DFT (r2SCAN) run on tetragonal In2PtAg (P4/mmm) finished: electronic DOS in a window of about ±0.2 eV centered on the Fermi energy = 0.275 states/eV per atom, orientationally averaged unscreened plasma frequency = 6.878 eV, in-plane Drude plasma frequency = 6.747 eV, c-axis Drude plasma frequency = 7.134 eV, direction-averaged ρλ = 12.64 10⁻¹⁶ Ω m², resistivity–mean free path product in the basal plane = 13.24 10⁻¹⁶ Ω m²
DFT (LDA) run on orthorhombic Ta3Ir2NiZnAl2 (Amm2) finished: electronic DOS in a window of about ±0.2 eV centered on the Fermi energy = 0.339 states/eV per atom
HSEsol run on tetragonal ordered Nb0.875Ta0.125 (I4/mmm) finished: electronic DOS in a window of about ±0.2 eV centered on the Fermi energy = 1.155 states/eV per atom
DFT (PBEsol) run on tetragonal NbNi2Al (P4/mmm) finished: electronic DOS in a window of about ±0.2 eV centered on the Fermi energy = 0.697 states/eV per atom, mean Fermi speed = 4.222 10⁵ m/s, GH = 86.21 GPa, VRH-averaged elastic modulus E = 225.3 GPa, single-crystal elastic constant C11 = 273.9 GPa, single-crystal elastic constant C12 = 146.8 GPa
revTPSS run on trigonal Sn3Ge4C (P3m1), ε_[0001] = -1%, uniaxial finished: electronic DOS in a window of about ±0.2 eV centered on the Fermi energy = 0.127 states/eV per atom
hybrid DFT (HSE06) run on tetragonal LuSi2 (I4_1/amd) finished: electronic DOS in a window of about ±0.2 eV centered on the Fermi energy = 0.250 states/eV per atom
hybrid DFT (HSE06) run on cubic TiCo3B (Pm-3m) (remark: doubtful: the average over energy may be far from the value at the Fermi level itself, and can even change the other way) finished: electronic DOS in a window of about ±0.2 eV centered on the Fermi energy = 0.089 states/eV per atom
rVV10 run on monoclinic HfZrSe2Te2 (C2/m), -1.6% isotropic strain within the (100) plane finished: electronic DOS in a window of about ±0.2 eV centered on the Fermi energy = 0.193 states/eV per atom, strain energy = 4.421 meV/atom, ⟨σ∥⟩ (tension positive) = -1.541 GPa
r²SCAN-L run on orthorhombic Ba2ScO3 (Immm) finished: electronic DOS in a window of about ±0.2 eV centered on the Fermi energy = 0.127 states/eV per atom
rSCAN run on tetragonal Nb2PtNi (P4/mmm) finished: electronic DOS in a window of about ±0.2 eV centered on the Fermi energy = 0.723 states/eV per atom
hybrid DFT (HSE06) run on cubic CaLiZrIn (F-43m) finished: electronic DOS in a window of about ±0.2 eV centered on the Fermi energy = 0.563 states/eV per atom, mean Fermi speed = 2.754 10⁵ m/s, GH = 33.03 GPa, VRH-averaged elastic modulus E = 81.81 GPa, single-crystal elastic constant C11 = 80.45 GPa, single-crystal elastic constant C12 = 37.98 GPa
optB86b-vdW run on PbGeSi6 (Cm) finished: electronic DOS in a window of about ±0.2 eV centered on the Fermi energy = 0.049 states/eV per atom
hybrid DFT (HSE06) run on Mo2CuAl5 (P4/mmm) finished: electronic DOS in a window of about ±0.2 eV centered on the Fermi energy = 0.068 states/eV per atom
DFT (LDA) run on orthorhombic GaBiSe4 (Cmmm) finished: electronic DOS in a window of about ±0.2 eV centered on the Fermi energy = 0.821 states/eV per atom
DFT (r2SCAN) run on NbPtIr4 (F-43m) finished: electronic DOS in a window of about ±0.2 eV centered on the Fermi energy = 1.129 states/eV per atom
DFT (r2SCAN) run on cubic NiAlSb (F-43m) finished: electronic DOS in a window of about ±0.2 eV centered on the Fermi energy = 0.260 states/eV per atom, mean Fermi speed = 6.791 10⁵ m/s
hybrid DFT (HSE06) run on FeIr7 (Fm-3m), at 5 GPa (remark: not the ground state; doubtful) finished: electronic DOS in a window of about ±0.2 eV centered on the Fermi energy = 0.628 states/eV per atom
hybrid DFT (HSE06) run on L12 VRh3, ε_[111] = +1.5%, uniaxial finished: electronic DOS in a window of about ±0.2 eV centered on the Fermi energy = 0.391 states/eV per atom, mean Fermi speed = 6.423 10⁵ m/s, strain energy = 4.802 meV/atom, uniaxial stress (+ tensile, − compressive) = 7.682 GPa
DFT (r2SCAN) run on trigonal CaLi2As2 (P-3m1), at the lattice parameters of CaCu2As2 finished: electronic DOS in a window of about ±0.2 eV centered on the Fermi energy = 0.737 states/eV per atom, orientationally averaged unscreened plasma frequency = 4.303 eV, in-plane Drude plasma frequency = 4.903 eV, c-axis Drude plasma frequency = 2.732 eV, direction-averaged ρλ = 12.16 10⁻¹⁶ Ω m², resistivity–mean free path product in the basal plane = 9.399 10⁻¹⁶ Ω m²
hybrid DFT (HSE06) run on CrB-type YSi finished: electronic DOS in a window of about ±0.2 eV centered on the Fermi energy = 0.413 states/eV per atom, mean Fermi speed = 5.699 10⁵ m/s
DFT (PBEsol) run on hexagonal Zr2Zn2GaGe (P-6m2) finished: electronic DOS in a window of about ±0.2 eV centered on the Fermi energy = 0.276 states/eV per atom, orientationally averaged unscreened plasma frequency = 3.636 eV, in-plane Drude plasma frequency = 2.035 eV, c-axis Drude plasma frequency = 5.601 eV, direction-averaged ρλ = 22.57 10⁻¹⁶ Ω m², resistivity–mean free path product in the basal plane = 59.90 10⁻¹⁶ Ω m²
HSEsol run on tetragonal ZrTiCuIn (P4mm) finished: electronic DOS in a window of about ±0.2 eV centered on the Fermi energy = 0.587 states/eV per atom
DFT (PBEsol) run on TiAg5 (P4/mmm), on the lattice of ZrAg5 finished: electronic DOS in a window of about ±0.2 eV centered on the Fermi energy = 0.644 states/eV per atom, DOS spin polarization near EF = -2.61 %, max. atomic spin moment ms = 0.688 μ_B, orientationally averaged unscreened plasma frequency = 5.134 eV, in-plane Drude plasma frequency = 5.423 eV, c-axis Drude plasma frequency = 4.499 eV
r²SCAN+D4+SOC run on monoclinic LaGaZn (C2/m) finished: electronic DOS in a window of about ±0.2 eV centered on the Fermi energy = 0.392 states/eV per atom
DFT (LDA) run on rhombohedral VS2 (R-3m), (0001) plane strained biaxially by +1.6%, remaining dimensions unchanged finished: electronic DOS in a window of about ±0.2 eV centered on the Fermi energy = 0.803 states/eV per atom, mean Fermi speed = 2.727 10⁵ m/s, max. atomic spin moment ms = 0.000 μ_B
rev-vdW-DF2 run on Ti2W2GeSi (P4mm) finished: electronic DOS in a window of about ±0.2 eV centered on the Fermi energy = 0.676 states/eV per atom
HSEsol run on tetragonal Ni5Li (P4/mmm) finished: electronic DOS in a window of about ±0.2 eV centered on the Fermi energy = 0.403 states/eV per atom, DOS spin polarization near EF = -46.50 %, max. atomic spin moment ms = 0.993 μ_B
DFT (PBEsol) run on ZrIrCoAl (F-43m), +2.4% biaxial strain in the (001) plane, other dimensions held finished: electronic DOS in a window of about ±0.2 eV centered on the Fermi energy = 0.358 states/eV per atom, mean Fermi speed = 3.759 10⁵ m/s, DOS spin polarization near EF = 73.44 %, max. atomic spin moment ms = 0.993 μ_B, strain energy = 21.80 meV/atom, ⟨σ∥⟩ (tension positive) = 9.321 GPa
DFT (r2SCAN) run on HfMoWC2 (R3m), on the lattice of HfTiWC2 finished: electronic DOS in a window of about ±0.2 eV centered on the Fermi energy = 0.659 states/eV per atom, orientationally averaged unscreened plasma frequency = 4.836 eV, in-plane Drude plasma frequency = 4.595 eV, c-axis Drude plasma frequency = 5.284 eV, direction-averaged ρλ = 9.028 10⁻¹⁶ Ω m², resistivity–mean free path product in the basal plane = 9.676 10⁻¹⁶ Ω m²
DFT (PBEsol) run on orthorhombic ZrW3B4 (Pmm2) finished: electronic DOS in a window of about ±0.2 eV centered on the Fermi energy = 0.335 states/eV per atom, GH = 190.0 GPa, VRH-averaged elastic modulus E = 469.4 GPa, νH = 0.235, longitudinal wave velocity of the polycrystalline aggregate = 6.475 km s⁻¹, transverse sound velocity vt of the polycrystalline aggregate = 3.809 km s⁻¹
DFT (LDA) run on inverse perovskite Sc3InN, ε_[111] = -1%, uniaxial finished: electronic DOS in a window of about ±0.2 eV centered on the Fermi energy = 0.438 states/eV per atom, strain energy = 1.199 meV/atom, uniaxial stress (+ tensile, − compressive) = -2.215 GPa
DFT (PBEsol) run on orthorhombic Sc2GaP (Cmcm), -0.5% isotropic strain within the (001) plane finished: electronic DOS in a window of about ±0.2 eV centered on the Fermi energy = 0.451 states/eV per atom, strain energy = 0.453 meV/atom, ⟨σ∥⟩ (tension positive) = -0.847 GPa